Simulation summary

DFT-r2SCAN run on an extra Ga atom in amorphous Si2N2O, charge +3, mean over cells' lowest sites (remark: a learned potential made the glass; the guest binds to a flaw of the glass in some cells) finished: Bader charge of Ga = 1.77 e, net spin moment = 0 μB
DFT (LDA) run on lutetium-doped tetragonal Hf0.5Zr0.5O2 (space group P42/nmc) with Lu on 6.25% of its cation sites and compensating vacancies on 1.56% of its O sites, εxx = εyy = -2% referred to the polar phase's (001) plane, this phase's own lowest-energy orientation, one SQS realization, Hf15Zr15Lu2O63 (remark: the same calculation in r2SCAN+rVV10 missed its lab check) finished: mean static permittivity (at fixed strain) = 33.9, static permittivity normal to the film (at fixed strain, with its fourfold axis in the film's plane) = 41.0, lowest principal static permittivity (at fixed strain) = 21.7, middle principal static permittivity (at fixed strain) = 38.0, highest principal static permittivity (at fixed strain) = 41.8
ωB97M-V//PBE0-D3(BJ) run on gas-phase reaction AlCp → Al + Cp (remark: not checked against measurements) finished: reaction enthalpy at 298 K = 403.8 kJ/mol
LAK on r²SCAN geometries run on low-density amorphous InGaZnO4 (4.75 g/cm³), O atom (bonded to 2 In and 1 Zn; 3.90 Å from the defect) at an O vacancy (charge 0; the missing O was bonded to 2 In and 1 Ga; nearest metals In at 1.7 Å, Ga at 1.7 Å, In at 1.8 Å, Zn at 3.4 Å and In at 3.8 Å) (remark: such values missed their lab check; a learned potential made the glass; the sign means little, as η is near 1) finished: quadrupole coupling C_Q of ¹⁷O = -3.09 MHz
DFT (LDA) run on perovskite-structured NaTaO3, biaxially strained (001) film, ε = -2%, Pnma structure, apc ≤ bpc, single domain, clamped (constant strain), T = 0 K (remark: the same calculation in r2SCAN+rVV10 missed its lab check; a very soft mode makes the permittivity uncertain normal to the film; functionals disagree over twofold along one direction; the soft mode is very sensitive to the pseudopotentials) finished: mean static permittivity = 179, static permittivity normal to the film = 408, static permittivity along a = 64.9, static permittivity along b = 64.9, static permittivity along c = 408
r²SCAN+rVV10 run on unsupported (11-20) nanosheet of 5 cation layers taken from the wurtzite polymorph of AlN (P6_3mc), clean slab (remark: the same calculation in HSE06 missed its lab check; the k-mesh can miss a band edge) finished: ionisation energy (from the bulk band edge, mean of both faces) = 6.37 eV
r²SCAN+rVV10 run on α-cristobalite SiO2(101) (4.9 single silanols nm⁻²) following replacement of 1.2 OH nm⁻² by Cl, lateral cell area of 1.63 nm² (remark: from a provisional projection) finished: mean Cl-Si ICOHP (added Cl bonded to 1 Si) = -8.08 eV, mean Cl-Si bond order ICOBI (added Cl bonded to 1 Si) = 0.89
r²SCAN on HSE06 geometries run on 4H-SiC (P63mc), Ni on Si's site, 4H polytype, charge +1, spin 1/2, on the hexagonal site of Si, about Cs symmetry, nucleus: Ni with 4 C at 1.92 to 1.94 Å, part of the defect and with the most spin (remark: transition-metal guests' couplings missed their lab check; much of the isotropic part may be the PAW potential's error; the orbital term is left out, and may be large) finished: isotropic ⁶¹Ni hyperfine coupling a = 30.6 MHz
rev-vdW-DF2//r²SCAN+rVV10 run on bare monoclinic HfO2(-111), etch step *HfBr + HBr(g) → *HfBr-Br + H (on 1 O) (HBr splitting its H-Br bond; once the site has reacted with 1 HBr), 1.31 nm² cell (remark: not checked against measurements; the saddle may be that of another motion) finished: activation barrier (from an intermediate) = 0.37 eV, transition-state energy (relative to the separated reactants) = -0.33 eV
r²SCAN+rVV10 run on clean Mo(110) surface, bis(diethylamino)silane adsorbed on a full inhibitor layer of aniline (bound by aniline → C6H6N* + ½ H2; 2.6 per nm²), less one molecule per cell,, lateral cell area: 1.54 nm² (remark: not checked against measurements) finished: molecular adsorption energy (negative if bound) = -3.00 eV
r²SCAN+rVV10//rev-vdW-DF2 run on SiH adsorbed on Si-terminated ZrSi2(021) (axes c < a < b) (remark: the same calculation in rev-vdW-DF2 missed its lab check) finished: formation energy (against SiH4(g) and H2(g)) = -0.86 eV
DFT-r2SCAN run on non-crystalline Ga-Zn oxide of metal composition Ga:Zn = 1:5, O atom (bonded to 4 Zn; 3.89 Å from the defect) at an O vacancy (charge 0; the missing O was bonded to 4 Zn; nearest metals Zn at 1.5 Å, Zn at 1.6 Å, Zn at 2.3 Å, Zn at 2.4 Å and Zn at 3.6 Å) (remark: such values missed their lab check; a learned potential made the glass) finished: quadrupole coupling C_Q of ¹⁷O = 1.95 MHz, field-gradient asymmetry η = 0.88
HSE06 on r²SCAN geometries run on BN (F-43m), in tension along [100], other stresses relaxed (remark: past the first instability in r2SCAN; on a coarse k-mesh that may miss the band edges) finished: band gap (at r2SCAN's highest stress) = 1.60 eV
HSE06 ΔSCF on r²SCAN geometries run on β-Si3N4 (P63/m), Pt on Si's site, charge 0, atom: N with 2 Si at 1.70 to 1.71 Å and 1 Pt at 1.88 Å, 1.9 Å from the defect (remark: such values missed their lab check) finished: core-level N 1s binding-energy shift (relative to the same site in the perfect crystal) = -0.13 eV, core-level N 1s binding-energy shift (relative to the mean over N's sites in the perfect crystal) = -0.44 eV
LAK on r²SCAN geometries run on amorphous indium gallium zinc oxide with an atomic ratio of In:Ga:Zn = 4:1:1, O atom (bonded to 2 In, 1 Ga and 1 Zn; 2.58 Å from the defect) at interstitial H (charge -1; as H on metal; nearest metals Zn at 1.7 Å, In at 2.1 Å, Ga at 2.2 Å, In at 3.2 Å and In at 3.7 Å) (remark: such values missed their lab check; a learned potential made the glass; usually not the lowest form at this charge; includes a lasting rearrangement of the glass) finished: quadrupole coupling C_Q of ¹⁷O = -3.12 MHz
DFT-HSE06 run on 2H-WSe2 (P63/mmc), interstitial N, with the pure elements as reservoirs (remark: not converged with the cell's size; a lower state may be missing; not checked against measurements) finished: formation energy with Fermi level at valence band top (charge +1) = 2.80 eV
RPBE//rev-vdW-DF2 run on SiCl2 adsorbed on Ir(111) (remark: the same calculation in rev-vdW-DF2 missed its lab check) finished: adsorption energy (negative if bound) = -2.64 eV, formation energy (against HCl(g), SiH4(g) and H2(g)) = -2.72 eV
HSE06 ΔSCF on r²SCAN geometries run on bixbyite diindium trioxide (Ia-3), gallium incorporated on the indium sublattice, charge 0, on the In site with 6 O at 2.18 Å, atom: O with 1 Ga at 2.05 Å and 3 In at 2.15 to 2.23 Å, 2.0 Å from the defect (remark: such values missed their lab check) finished: core-level O 1s binding-energy shift (relative to the perfect crystal) = -0.07 eV
PBE0-D3(BJ)/SMD//B3LYP-D4 run on aq. HO2⁻ oxidation of Si(SiH3)2(OH)-GeH3 (Si-Ge bond, cluster model for SiGe), 3 additional explicit water molecules, 1 M etchant, stepwise oxidation (remark: this method missed its lab check; in ωB97M-V/SMD it lies below a neighboring minimum, so is no barrier from that side) finished: Gibbs energy of the first transition state relative to the separated reactants (Si-O forms, 25 °C) = 25.3 kJ/mol
binary-encounter-Bethe (BEB) theory on Hartree-Fock orbitals with an ωB97M-V threshold run on gaseous In(OMe), name: methoxoindium (remark: not checked against measurements) finished: electron-impact ionization rate coefficient (Maxwellian electrons, kT = 2 eV) = 4e-16 m³/s, electron-impact ionization rate coefficient (Maxwellian electrons, kT = 3 eV) = 2.6e-15 m³/s, electron-impact ionization rate coefficient (Maxwellian electrons, kT = 5 eV) = 1.4e-14 m³/s, electron-impact ionization rate coefficient (Maxwellian electrons, kT = 10 eV) = 6.4e-14 m³/s
r²SCAN+rVV10 run on pristine (100) surface of TiN, reaction EtSH → SEt* + H* (by S-H scission, with the H going to the surface's N; EtSH = ethanethiol), lateral cell area: 1.16 nm² (remark: this method missed its lab check on barriers) finished: activation barrier (from the adsorbed state) = 0.28 eV, transition-state energy (relative to the separated reactants) = -0.57 eV
ωB97M-V/C-PCM//B3LYP-D4 run on the aqueous cleavage of the Si-Si bond of Si(OSiH3)2(SiH3)-SiH3 (a cluster model of silicon under its native oxide) by water, 3 further explicit waters, in pure water, direct path with no adduct (remark: this method missed its lab check) finished: Gibbs energy of the reactant complex relative to the separated reactants (25 °C) = 35.0 kJ/mol, Gibbs energy of the first transition state relative to the separated reactants (Si-O forms, Si-Si breaks and H transfer, 25 °C) = 101.5 kJ/mol, Gibbs energy of the intermediate relative to the separated reactants (with the bond broken and a new group on the center, 25 °C) = 82.6 kJ/mol, Gibbs energy of the second transition state relative to the separated reactants (3 H transfers, 25 °C) = 86.8 kJ/mol, Gibbs energy of the product complex relative to the separated reactants (25 °C) = -98.3 kJ/mol
PBEsol on r²SCAN+rVV10 geometries run on perovskite-phase SrTiO3 with Sr and O vacancies (1 and 1, respectively, per 4 formula units), most stable configuration found, fully relaxed, P1 symmetry, pseudocubic a ≤ b ≤ c (remark: not checked against measurements) finished: mean Born effective charge of Sr along a = 2.30 e, mean Born effective charge of Sr along b = 2.60 e, mean Born effective charge of Sr along c = 2.61 e, mean Born effective charge of Ti along a = 6.33 e, mean Born effective charge of Ti along b = 5.30 e, mean Born effective charge of Ti along c = 5.67 e
rev-vdW-DF2 run on the reaction Mo(NH)I2* → MoNI2* + H* on Mo/N-terminated β-Mo2N(001) finished: N-H distance in the transition state (breaking bond) = 1.39 Å, magnitude of the transition state's imaginary frequency (rigid slab) = 1282 cm-1, net Bader charge on the adsorbate in the transition state = -1.21 e, zero-point correction to the forward barrier = -0.18 eV
RPBE//r²SCAN+rVV10 run on fluorinated α-Al2O3 (0001) surface with an F coverage of 15.3 nm⁻², ligand transfer F* + Al(CH3)3 → CH3* + AlF(CH3)2, which hands CH3 to a top Al atom (originally bonded to 3 O and 3 F), lateral cell area of 1.37 nm² (remark: r2SCAN+rVV10 missed its lab check on barriers; a surface atom is also pulled from its site; the product has a lower form) finished: overall barrier (largest rise from any state to a later one, desorption included) = 1.87 eV
r²SCAN+rVV10//rev-vdW-DF2 run on reaction Hacac* → acac* + H* on Si-terminated CoSi2(111), Hacac: acetylacetone (enol), acac: acetylacetonate (remark: not checked against measurements) finished: reaction energy (each species adsorbed separately) = -0.55 eV
r²SCAN+rVV10 run on P21/c HfO2 with 12.5% of the cations replaced by Tm, charge-balanced by O vacancies at 3.12% site concentration, cell and ions relaxed to zero stress, single Hf28Tm4O62 SQS cell finished: effective coordination number of Tm = 6.6, mean bond length of Tm = 2.253 Å, effective coordination number of Hf = 6.5, mean bond length of Hf = 2.119 Å, effective coordination number of O = 3.4, mean bond length of O = 2.131 Å
rev-vdW-DF2 run on Si-terminated C49-TiSi2(021) (unit cell with a < c < b) with an adsorbed layer of CH3CH(CH3)O, simulation cell of 1.36 nm² in the surface plane finished: work function (2.9 per nm²) = 3.29 eV, mean Bader charge per adsorbate (2.9 per nm²) = -0.84 e, work function (3.7 per nm²) = 3.35 eV, mean Bader charge per adsorbate (3.7 per nm²) = -0.84 e, work function (4.4 per nm²) = 3.57 eV, mean Bader charge per adsorbate (4.4 per nm²) = -0.83 e
DFT (LDA) run on CaTiO3 (perovskite, 8 f.u.) with Al-for-Ti substitution (×1) and interstitial H (×1), most stable configuration found, fully relaxed, P1 symmetry, pseudocubic a ≤ b ≤ c (remark: not checked against measurements; includes local shifts around the defects) finished: mean polar displacement of Ti along a = 0.011 Å, mean polar displacement of Ti along b = 0.014 Å, mean polar displacement of Ti along c = 0.038 Å
r²SCAN-D4//ωB97X-D3(BJ) run on gas-phase dissociation WCpH → WCp + H (remark: not checked against measurements; a ground state's spin is unsure; a structure keeps a stray imaginary mode) finished: bond dissociation energy at 0 K = 3.48 eV
transition-state theory on r²SCAN+rVV10 with PBEsol's prefactor run on single Rh adatom at a B-type step on Rh(111) with 50% Bi in the edge row, at every other site (remark: this method missed its lab check on barriers; the slab's magnetism may be an artefact; the added element's arrangement is assumed; only a scale, as the barrier is under 3 kT) finished: rate per path of hopping on the terrace (400 °C) = 1.1e+11 s⁻¹
ωB97M-V//ωB97X-D3(BJ) run on reaction BF3(OH2)(g) + e⁻ → BF2(OH2)(g) + F⁻(g) (remark: not checked against measurements) finished: thermochemical threshold energy at 0 K = 4.11 eV